DFT results

r²SCAN predicts that tetragonal ordered PbHf₀.₅Ti₀.₅O₃ (P4mm, #99) (remark: doubtful) has an electron effective mass of 0.88 electron masses.